First-principles data

compound  space group  method  result
Ga4RhY  Pmma  r²SCAN  shortest Rh–Ga distance 2.36 Å; nearest-neighbour spacing d(Ga–Ga) 2.60 Å; shortest Y–Rh distance 2.93 Å
monoclinic Mo9O26  P2/c  r2SCAN+U  shortest Mo–O distance 1.70 Å
C20H26N4O6S2  P-1  r2SCAN+rVV10  shortest O–S distance 1.52 Å
Ag2SrTe2  Pnma  r2SCAN+rVV10  nearest-neighbour spacing d(Ag–Ag) 2.79 Å; shortest Ag–Te distance 2.79 Å; shortest Sr–Te distance 3.35 Å
Br6CoCuRb2  P-1  r2SCAN+U+rVV10  shortest Cu–Br distance 2.44 Å; shortest Co–Br distance 2.49 Å; shortest Rb–Br distance 3.46 Å
Zr2CoPt3Si4  P-4m2  r²SCAN  shortest Pt–Si distance 2.37 Å; shortest Co–Si distance 2.39 Å; shortest Zr–Si distance 2.84 Å
Br2OTl4  P21/m  r2SCAN+rVV10  shortest Tl–O distance 2.27 Å; shortest Tl–Br distance 3.25 Å
Sc3RhGa3Sn2  P-62m  r²SCAN  shortest Rh–Ga distance 2.61 Å; shortest Sc–Rh distance 2.71 Å; shortest Ga–Sn distance 2.77 Å
Ca2LaLiSe4  P2/m  r2SCAN+rVV10  shortest Li–Se distance 2.89 Å; shortest Ca–Se distance 2.91 Å; shortest La–Se distance 2.95 Å
Cl6LiRbSe  P312  r2SCAN+rVV10  shortest Se–Cl distance 2.42 Å; shortest Li–Cl distance 2.52 Å; shortest Rb–Cl distance 3.23 Å
Ge2La7Pt2  Imm2  r²SCAN  shortest La–Pt distance 2.88 Å; shortest La–Ge distance 3.09 Å
Co2Ga3Ni  P4/mmm  r²SCAN  shortest Co–Ga distance 2.47 Å; shortest Ni–Ga distance 2.49 Å